formula, system, method, remark, ΔG⦵ at 25 °C [kJ/mol]
"aqueous conversion of [Sb(SO4)(OH)(H2O)2] (seesaw, singlet, ligand bound by 1 sulfuryl O) to [Sb(SO4)(OH)(H2O)] (seesaw, singlet, ligand bound by 2 sulfuryl O)", "balanced by liquid water; ligand, in any protonation state: sulfate", r2SCAN-D4/SMD//B3LYP-D4 with no outer waters, not checked against measurements, -1.0
"the aqueous conversion of [Cu(C5H7O2)(H2O)4]⁺ (octahedral, doublet, ligand bound by 2 carbonyl O) to [Cu(C5H7O2)(H2O)2]⁺ (square planar, doublet, ligand bound by 2 carbonyl O)", "balanced by liquid water; ligand, in any protonation state: acetylacetonate", ωB97M-V/SMD//B3LYP-D4 with no outer waters, not checked against measurements, 5.0
"the aqueous conversion of [Fe(C5H9NO2)(OH)(H2O)4]²⁺ (octahedral, sextet, ligand bound by 1 carboxyl O, protonated at amine N) to [Fe(C5H9NO2)(OH)(H2O)3]²⁺ (octahedral, sextet, ligand bound by 2 carboxyl O, protonated at amine N)", "balanced by liquid water; ligand, in any protonation state: L-prolinate", r2SCAN-D4/SMD//B3LYP-D4 with no outer waters, not checked against measurements, 16.5
"aqueous conversion of [Hf(HPO4)(OH)4(H2O)]²⁻ (octahedral, singlet, ligand bound by 1 phosphoryl O, protonated at phosphoryl O) to [Hf(H2PO4)(OH)5]²⁻ (octahedral, singlet, ligand bound by 1 phosphoryl O, protonated at phosphoryl O ×2)", "balanced by liquid water; ligand, in any protonation state: phosphate", r2SCAN-D4/SMD//B3LYP-D4 with no outer waters, not checked against measurements, 7.6